[an optimally tuned hybrid (PBE-based, with a spin-orbit correction)] orthorhombic Ba2OI2 in Ibam, no. 72: theoretical excess of the least direct gap over the band gap, by the optimally tuned hybrid = 0.28 eV
[an optimally tuned hybrid (PBE-based, with a spin-orbit correction)] trigonal BaAg4PbS4 in P-3m1, no. 164: theoretical excess of the least direct gap over the band gap, by the optimally tuned hybrid = 0.06 eV